{"compound": "one CO molecule on free-standing pristine hexagonal bilayer SiO2", "system": "at the transition state for passing through", "method": "r²SCAN+rVV10", "widening of the opening (mean in-plane move of the nearest atoms away from the guest) [Å]": 0.04, "largest displacement of an atom of the sheet [Å]": 0.08, "deformation energy of the sheet [eV]": 0.08, "net spin moment [μB]": 0.00}